Calculated properties

At the DFT (PBEsol) level, trigonal AgCdAl7 (P-3m1) shows a net moment of 0.0 μB/atom.
According to HSE06+D3, rhombohedral WS2 (R3m) has a net moment of 0.0 μB/atom.
According to r2SCAN meta-GGA, NH4Ga(HPO3)2 (P63) has a net moment of 0.0 μB/atom.
At the r²SCAN+rVV10 level, Pd3Sc2Te3 (Imm2) shows a net moment of 0.0 μB/atom.
At the DFT (PBEsol) level, orthorhombic LuNiSn4 (Cmcm) shows a net moment of 0.0 μB/atom.
According to HSE06 hybrid DFT, monoclinic K2Pt(CN)4 (P21/c) has a net moment of 0.0 μB/atom.
According to r²SCAN+rVV10, monoclinic Pb3O2(CO3) (P21/m) has a net moment of 0.0 μB/atom.
According to r2SCAN meta-GGA, matlockite-type CaBrF has a net moment of 0.0 μB/atom.